ScZrPSe (space group R3m), (11-20) surface, 7.3 Å film; HISS; D(E) averaged from about 0.2 eV below to about 0.2 eV above E_F 0.381 states/eV per atom
Si7Zr10 (space group P-31m), As at the Si position (6-fold site), sublattice concentration 1/21; DFT (PBEsol); substitution energy E_sub -1.22 eV
FeIr2 (space group C2/m); MACE-MPA-0 (machine-learned potential) (remark: not the ground state); E_f -0.04 eV/atom
Al5Ni4Ru (space group C2/m); DFT-LDA (remark: doubtful: it includes the strain energy of another functional's geometry); E_f -0.69 eV/atom
AuCu (space group Pmma), neutral Au-on-Cu antisite, 32-atom cell; r2SCAN meta-GGA; D(E) averaged from about 0.4 eV below to about 0.4 eV above E_F 0.270 states/eV per atom
Cu4SSb4Se3Te4 (space group Pm); HSEsol (remark: doubtful: it includes the strain energy of another functional's geometry); mixing enthalpy with respect to R-3m CuSbSeTe and R-3m CuSbSTe 0.399 meV atom⁻¹
La2STe2 (space group Cmc21), Sb substituting for Te (10-fold site), 1 in 12; PET-OMat-S+D3(BJ) (machine-learned potential); substitution energy E_sub 1.88 eV
HfMoO4 (space group Cmmm); DFT (PBEsol); D(E) averaged from about 0.4 eV below to about 0.4 eV above E_F 0.366 states/eV per atom; spin polarization near the Fermi level 92.12 %; maximum spin magnetic moment on a single atom 1.252 μ_B
HfZr2S3Te3 (space group P1), sheet, 3 layers; HSE06+D3(BJ) (remark: doubtful); calculated bandgap 0.22 eV
PPd2(111) surface (space group Fm-3m), t_film = 9.8 Å; DFT (PBEsol); D(E) averaged from about 0.2 eV below to about 0.2 eV above E_F 0.582 states/eV per atom
AuPd8 (space group I4/mmm), neutral Au-on-Pd antisite (next to 2 Au and 10 Pd), simulation box of 27 atoms; r2SCAN meta-GGA; D(E) averaged from about 0.4 eV below to about 0.4 eV above E_F 1.548 states/eV per atom
Sr2Cu3Al6 (space group P-62m); PET-MAD-S 1.6 (machine-learned potential); elastic stiffness c44 42.48 GPa; Hill-averaged Poisson ratio 0.243; speed of sound (longitudinal, polycrystalline) 5.262 km s⁻¹; transverse elastic wave velocity in the polycrystal 3.064 km s⁻¹; Debye temperature derived from elastic moduli 373.3 K